Calculated properties

## gaseous Zn(allyl), name: (allyl)zinc
ωB97M-V//ωB97X-D3(BJ) results
Zn 4s share of the orbital emptied by vertical ionization: 45 %
C 2p share of the orbital emptied by vertical ionization: 39 %
C 2s share of the orbital emptied by vertical ionization: 4 %
share of the orbital emptied by vertical ionization that lies outside the free atoms' occupied shells: 11 %
root-mean-square radius of the orbital emptied by vertical ionization: 2.2 Å